DFT results

orthorhombic Na6K3SbAs2O12 [#23], fixed Rb3Na6SbAs2O12 cell / HSE06 hybrid DFT / calculated VBM–CBM gap 4.70 eV
monoclinic RuBa3O6 [#12] / PBEsol+DMFT / highest long-lived on-site d-electron moment in the paramagnetic (PM) phase 1.488 μ_B / maximum equal-time d-shell moment 2.126 μ_B
monoclinic C2H9N11O8 [#15], at 2 GPa / HSE06+D3(BJ) / calculated VBM–CBM gap 4.47 eV
orthorhombic Cr2Te2BrI [#25], AFM, alternating (110) planes / MS0 / largest on-site spin moment 3.034 μ_B
PbBi2Ta2O9 [I4/mmm] / DFT (PBEsol) / 193 nm extinction coefficient 2.254
tetragonal InZn7N2 [#123] / MACE-MPA-0 (machine-learned potential) / lowest zone-center optical phonon frequency (negative if imaginary) 18.13 cm⁻¹
cubic PdCoAs [#216] / HSE06 hybrid DFT (remark: doubtful: it includes the strain energy of another functional's geometry) / energy per atom referenced to the P4/nmm structure 274.7 meV per atom
monoclinic MnNaO2 [#13], +0.75% uniaxial strain parallel to [001] / DFT (PBEsol) / first-shell Mn bond distance (max.) 1.919 Å / mean transverse strain ε_trans -0.152 %
tetragonal Fe2TiSr3O9 [#123], -0.8% uniaxial strain parallel to [110] / DFT (PBEsol) / optical reflectivity at a wavelength of 589 nm 36.47 % / n at 589 nm 2.301 / 589 nm extinction coefficient 1.895 / n at 193 nm 1.528 / 193 nm extinction coefficient 0.608
Zr3IrPdIn3 [P-6] / MS-B86bl (remark: doubtful: it includes the strain energy of another functional's geometry) / formation energy -0.66 eV atom⁻¹
tetragonal RuCa2O4 [#139] / PBEsol+DMFT / highest long-lived on-site d-electron moment in the paramagnetic (PM) phase 0.718 μ_B / maximum equal-time d-shell moment 1.688 μ_B / mass enhancement m*/m 1.759
tetragonal Cd3Be2SSe4 [#119], (001) biaxial strain, ε = +1.5% / HSE06 hybrid DFT / calculated Eg^dir 2.048 eV / E_strained − E_unstrained 2.072 meV per atom / ⟨σ∥⟩ (tension positive) 1.060 GPa